Computed values

With ωB97X-D3(BJ), we obtain for the gas-phase product complex Mo(N(CH3)2)3(SiHCl2)·HN(CH3)2 from the silylation Mo(N(CH3)2)4 + SiH2Cl2 (singlet) a Mo-N distance (bond that the reaction breaks) of 2.40 Å, a Mo-N Mayer bond order (bond that the reaction breaks) of 0.34, a H-Si distance (bond that the reaction breaks) of 2.98 Å, a H-Si Mayer bond order (bond that the reaction breaks) of 0.00, a Mo-Si distance (bond that the reaction forms) of 2.44 Å and a Mo-Si Mayer bond order (bond that the reaction forms) of 1.05.
Calculations on cleavage along a (111) plane decorated with H interstitials in C [#227] (36.48 H per nm² or 2 per primitive cell of the plane, neutral cell, cut between atomic planes 1.54 Å apart) with PBEsol on rescaled r2SCAN geometries (remark: not checked against measurements; the guests by themselves already part the crystal) yield a change in the rigid work of separation per H atom (from the pure crystal's) of -2.18 eV, a peak traction (in rigid separation, estimated at r2SCAN's peak opening) of 0.28 GPa and a relative change in the peak traction (from the pure crystal's, estimated at r2SCAN's peak opening) of -99.7 %.